First-principles data

Task: estimate the r²SCAN result for Rh5PtGa4 [P4/mmm].
Answer: interband ε2 at 0.5 eV 74, interband ε2 at 0.75 eV 48, interband ε2 at 1 eV 31, interband ε2 at 1.25 eV 29, interband ε2 at 1.5 eV 22 and interband ε2 at 2 eV 20

Q: What does r²SCAN give for TiRh4Zn2In [P4/mmm]?
A: The interband ε2 at 3 eV is 21 and the interband ε2 at 5 eV is 8.4.

Q: What does r²SCAN give for YZr2Ga9 [P4/mmm, no. 123]?
A: The interband ε2 at 0.5 eV is 125, the interband ε2 at 0.75 eV is 48, the interband ε2 at 1 eV is 28, the interband ε2 at 1.25 eV is 24, the interband ε2 at 1.5 eV is 22 and the interband ε2 at 2 eV is 24.

Q: What does r²SCAN give for LiNi2Si [Fm-3m, no. 225]?
A: The interband ε2 at 3 eV is 6.7 and the interband ε2 at 5 eV is 7.1.

Task: estimate the r²SCAN result for La2Ru2Ga [C2/c, no. 15].
Answer: interband ε2 at 0.5 eV 51, interband ε2 at 0.75 eV 32, interband ε2 at 1 eV 33, interband ε2 at 1.25 eV 33, interband ε2 at 1.5 eV 31 and interband ε2 at 2 eV 27

Q: What does r²SCAN give for Pd6CuSn2 [P4_2/mnm, no. 136]?
A: The interband ε2 at 0.5 eV is 133, the interband ε2 at 0.75 eV is 49, the interband ε2 at 1 eV is 22, the interband ε2 at 1.25 eV is 16, the interband ε2 at 1.5 eV is 16 and the interband ε2 at 2 eV is 12.

Q: What does r²SCAN give for CeGa6 [P4/nbm]?
A: The interband ε2 at 0.5 eV is 56, the interband ε2 at 0.75 eV is 52, the interband ε2 at 1 eV is 45, the interband ε2 at 1.25 eV is 39, the interband ε2 at 1.5 eV is 34 and the interband ε2 at 2 eV is 31.

Task: estimate the r²SCAN result for Ni4In2N [I4/mmm, no. 139].
Answer: interband ε2 at 0.5 eV 104, interband ε2 at 0.75 eV 35, interband ε2 at 1 eV 20, interband ε2 at 1.25 eV 18, interband ε2 at 1.5 eV 16 and interband ε2 at 2 eV 13

Task: estimate the r²SCAN result for Sc2Ni6Ga [C2/m, no. 12].
Answer: interband ε2 at 0.5 eV 82, interband ε2 at 0.75 eV 64, interband ε2 at 1 eV 50, interband ε2 at 1.25 eV 39, interband ε2 at 1.5 eV 32 and interband ε2 at 2 eV 20

Task: estimate the r²SCAN result for Ti8Ge2C3N3 [P-3m1, no. 164].
Answer: interband ε2 at 0.5 eV 76, interband ε2 at 0.75 eV 52, interband ε2 at 1 eV 40, interband ε2 at 1.25 eV 32, interband ε2 at 1.5 eV 29 and interband ε2 at 2 eV 24

Task: estimate the r²SCAN result for Mg2Pt4CuSi3 [P-4m2, no. 115].
Answer: interband ε2 at 0.5 eV 80, interband ε2 at 0.75 eV 66, interband ε2 at 1 eV 51, interband ε2 at 1.25 eV 30, interband ε2 at 1.5 eV 30 and interband ε2 at 2 eV 17

Q: What does r²SCAN give for Nb14WAu [Cmmm, no. 65]?
A: The interband ε2 at 0.5 eV is 143, the interband ε2 at 0.75 eV is 81, the interband ε2 at 1 eV is 55, the interband ε2 at 1.25 eV is 36, the interband ε2 at 1.5 eV is 29 and the interband ε2 at 2 eV is 24.